Q: What does PBEsol give for a neutral C vacancy (site 1 of 6) in TiSi5C6 (P3m1) (48-atom cell)?
A: The mean outward shift of the defect site's first shell of neighbours is -0.038 Å and the largest shift of a host atom is 0.215 Å.

Task: estimate the PBE result for a Pd-on-Cu substitution (5-fold site) in Cu<sub>2</sub>SrSb<sub>2</sub> (Cmme) (1 out of 12).
Answer: density of states within about 0.4 eV of the Fermi level 0.313 states/eV per atom

Q: What does r2SCAN+D3(BJ)-ATM give for a (11-20)-oriented surface of Ga<sub>2</sub>PSb (R3m) (6.2 Å thick layer)?
A: The electron affinity is 4.8 eV.

Task: estimate the LDA result for a neutral Te-site vacancy (next to 3 Sb) in a sheet of SbInSeTe<sub>2</sub> (35-atom supercell) (remark: doubtful).
Answer: ionization potential 4.8 eV

Task: estimate the PBE result for a (1 0 0)-oriented surface of CoFeCeP<sub>2</sub> (I-4m2) (3.7 Å thick layer) (remark: doubtful).
Answer: work function 4.5 eV

Q: What does r2SCAN+D4 give for the (001) surface of rock-salt LaSb (Fm-3m) (9.8 Å film)?
A: The work function is 3.8 eV.

Q: What does rVV10 give for ScSnGeSbSe5 (P3m1)?
A: The energy of formation is -0.7 eV per atom.

Task: estimate the PBE+D3 result for SnKCsCl<sub>6</sub> (F-43m) (remark: doubtful: it includes the strain energy of another functional's geometry).
Answer: energy of formation -1.7 eV per atom

Task: estimate the PBE result for a (11-20)-oriented surface of NaK<sub>2</sub>Cl<sub>3</sub> (P-3m1) (4.3 Å thick layer).
Answer: ionization potential 6.1 eV

Q: What does r²SCAN give for a (1 0 0)-oriented surface of Hf<sub>4</sub>N<sub>3</sub> (I4/mmm) (4.5 Å thick layer)?
A: The calculated band gap is 0.0 eV.

Task: estimate the PBEsol+D3 result for a (0 0 1)-oriented surface of GeSiO<sub>4</sub> (P2<sub>1</sub>/c) (9.4 Å thick layer).
Answer: ionization potential 7.0 eV

Task: estimate the r²SCAN result for a (1 0 0)-oriented surface of AuK<sub>3</sub>Ge<sub>4</sub> (Pmmn) (13.1 Å thick layer).
Answer: ionization potential 3.1 eV

Q: What does PBE give for a neutral Sn interstitial in SnSi2Ge3 (P1) (24-atom cell)?
A: The calculated gap between filled and empty levels is 0.000 eV.

Q: What does r²SCAN give for a (11-20)-oriented surface of copper aluminum ditelluride (R-3m) (4.0 Å thick layer) (remark: doubtful: it includes the strain energy of another functional's geometry)?
A: The surface energy is 0.0 J/m².

Q: What does PET-OMAD-S (machine-learned potential) give for AlRu<sub>2</sub>Ta (P4/mmm)?
A: The shear modulus (Hill average) is 125.9 GPa, the Young's modulus (Hill average) is 319.9 GPa, the elastic constant C11 is 406.7 GPa, the elastic constant C12 is 156.2 GPa, the elastic constant C13 is 139.9 GPa and the elastic constant C33 is 407.5 GPa.

Task: estimate the r²SCAN result for a neutral Se vacancy (site 3 of 4) in Cd3SSe2 (Cm) (36-atom cell).
Answer: mean outward shift of the defect site's first shell of neighbours -0.316 Å and largest shift of a host atom 0.716 Å

Q: What does r2SCAN+SOC give for a (11-20)-oriented surface of NbTaN<sub>2</sub> (P-6m2) (4.4 Å thick layer)?
A: The density of states within about 0.2 eV of the Fermi level is 0.601 states/eV per atom.

Q: What does PBE give for rock-salt ZrN (Fm-3m)?
A: The density of states within about 0.2 eV of the Fermi level is 0.322 states/eV per atom and the mean Fermi velocity is 10.45 10⁵ m/s.

Q: What does PBEsol give for MgZnAl4S8 (F-43m)?
A: The mean electron mass is 0.40 electron masses.

Task: estimate the PBEsol result for Cr<sub>2</sub>Ti<sub>5</sub>HfN<sub>8</sub> (I4/mmm) (remark: not the ground state).
Answer: density of states within about 0.4 eV of the Fermi level 0.434 states/eV per atom, spin polarisation near the Fermi level 3.12 %, largest spin moment on one atom 2.151 μB and energy of mixing from Ti3CrN4 and Hf3CrN4 in the P4/mmm structure 13.07 meV/atom

Task: estimate the PBE+D3 result for a neutral O interstitial defect in hexagonal alpha-aluminum sulfide (Al-rich limit, 30-atom supercell) (remark: doubtful: it includes the strain energy of another functional's geometry).
Answer: defect formation energy -1.5 eV

Q: What does SevenNet-0 (machine-learned potential) give for a neutral Ga-site vacancy in a sheet of gallium selenide (Ga-rich limit, 64-atom supercell)?
A: The defect formation energy is 2.0 eV.

Q: What does MACE-MPA-0 (machine-learned potential) give for NbTaY<sub>2</sub>O<sub>8</sub> (P-1)?
A: The energy of formation is -3.3 eV per atom.

Q: What does MACE-MPA-0 (machine-learned potential) give for Ni3AuIn2 (I4mm)?
A: The bulk modulus is 94 GPa.